First-principles data

PBEsol+SOC gives an Ir-for-Nb substitution in wolframite indium niobate (1 in every 4 substituted) (remark: doubtful: the moment doesn't fit the electron count, so bands are partly filled on this k-mesh) a net spin moment of the cell of 1.042 μB, a largest spin moment on one atom of 0.542 μB and a largest orbital moment on one atom, in size of 0.089 μB.
DFT (PBEsol) predicts that KGeF2Cl [P2_1/m] has a computed band gap of 3.27 eV.
r2SCAN meta-GGA gives the (110) surface of GaIrFeHf [F-43m] (film thickness 4.3 Å) a mean distance to the nearest neighbour of 2.551 Å, a distance between the film's outermost nuclei of 2.408 Å and a shortest distance between two atoms of 2.544 Å.
OFR2 gives Zr substituting for Sc in Fr2RbScF6 [Fm-3m] (1 in 4) (remark: doubtful: the moment doesn't fit the electron count, so bands are partly filled on this k-mesh) a net spin moment of the cell of 0.865 μB and a largest spin moment on one atom of 0.545 μB.
DFT (PBEsol) gives the (111) surface of PuRh3 [Pm-3m] (4.5 Å film) a work function of 4.03 eV.
vdW-DF-cx predicts that a film with its surfaces parallel to the (010) planes of Li2PbO3 (lithium metaplumbate) (~14 Å thick, outermost Pb replaced by Zr) has an ionization energy of 5.46 eV.
HSE06 hybrid DFT predicts that the (110) surface of La3Ag4Sn2Ge2 [C2/m] (19.4 Å film) has a computed band gap of 0.00 eV.
HSE06 hybrid DFT gives the (10-10) surface of NiScMg [P-62m] (film thickness 12.1 Å) a density of states within about 0.2 eV of the Fermi level of 0.623 states/eV per atom.
r2SCAN meta-GGA predicts that SiGeC3 [Cm] has a density of 4.472 g/cm³, a mean distance to the nearest neighbour of 1.729 Å, a lattice constant a of 10.25 Å, a lattice constant b of 3.038 Å, a lattice constant c of 7.481 Å and a β of the conventional cell of 119.3 °.
DFT (PBEsol) predicts that IrMoTaTi [F-43m] has a bulk modulus of 254 GPa.
r2SCAN meta-GGA gives a Fe-for-Ge substitution in rhombohedral germanium telluride (x_Fe = 3.7%) a lattice constant a of 4.174 Å, a lattice constant c of 11.15 Å, a mean distance from the doped site to its 6 nearest neighbours of 2.973 Å and a change in volume per atom of 0.039 %.
r2SCAN+rVV10+SOC predicts that a Bi-for-Te substitution in PtHfSe2Te2 [P-3m1] (1 in every 8 substituted) has a density of states within about 0.4 eV of the Fermi level of 0.221 states/eV per atom.